Computed values

compound; symmetry; system; theory; remark; E_surf [J/m^2]
In2AlAsSe3; Cm; (10-1) surface; r2SCAN+rVV10; -; 0.5
TaOs3(2 1 1); Pm-3m; -; DFT-r2SCAN; -; 3.3
MnCo3Ge2(0001); P-3m1; -; DFT-r2SCAN; -; 1.2
Ti2Ge3(1 1 1); Cmce; -; DFT-r2SCAN; -; 1.3
Er3Co2Ga4(11-21); P-6; -; DFT-r2SCAN; -; 1.4
Hg2CdS3(3 3 -1); Cc; -; r2SCAN+rVV10; -; 0.4
Ti3SnO(1 3 0); Cmcm; -; DFT-r2SCAN; -; 1.2
CoAlSi(1 0 1); Pnma; no spin; DFT-r2SCAN; -; 1.5
MgRh2P(1 1 0); Pnma; -; DFT-r2SCAN; -; 1.5
BaMg2Sb2; P-3m1; (20-21) surface; DFT-r2SCAN; -; 0.5
Ca2AlVO5(1 0 1); Ima2; -; DFT-r2SCAN; may be polar; 1.6
Bi2(SO3)2(SO4); C2/c; (1 1 0) slab; DFT-r2SCAN; -; 0.3
orthorhombic perovskite calcium hafnate(1 0 1); -; -; DFT-r2SCAN; -; 1.4
Li3V2Sb4(11-20); P63/mmc; -; DFT-r2SCAN; -; 0.7
HfNi4As2(1 1 0); P42/mnm; no spin; DFT-r2SCAN; -; 1.5
HgGeS(1 0 0); P21/m; -; r2SCAN+rVV10; perhaps lowered by a distortion; 0.3
Zr3Se4(0 1 0); Cmmm; -; DFT-r2SCAN; -; 0.4
Ta2Be(0 0 1); I4/mcm; -; DFT-r2SCAN; -; 3.1
CdGeO3 ilmenite; R-3; (10-11) surface; DFT-r2SCAN; -; 1.0
MnAl3(1 0 0); P42/mnm; -; DFT-r2SCAN; -; 1.6
Ni(N2H5)2(SO4)2; P-1; (001) surface; r2SCAN+rVV10; -; 0.4
DyV2Ga4(0 0 1); I4/mmm; -; DFT-r2SCAN; -; 1.6
Sc6Te2Se(1 0 0); C2/m; -; DFT-r2SCAN; -; 0.9
Au2ZrAl(0 0 1); Pmmn; -; DFT-r2SCAN; -; 1.2